First-principles data

InBiTe2 in R-3m, #166 by PET-OMat-S (machine-learned potential) => elastic stiffness c44 24.64 GPa, Poisson's ratio ν_H in the Hill approximation 0.263, aggregate compressional wave velocity V_P 2.513 km/s, isotropic aggregate V_S 1.425 km/s, θ_D from the mean sound velocity 144.2 K
CuAl4 in R-3m, #166 by PET-OMAD-S (machine-learned potential) => elastic stiffness c44 26.78 GPa, Poisson's ratio ν_H in the Hill approximation 0.336, aggregate compressional wave velocity V_P 5.616 km/s, isotropic aggregate V_S 2.794 km/s, θ_D from the mean sound velocity 378.4 K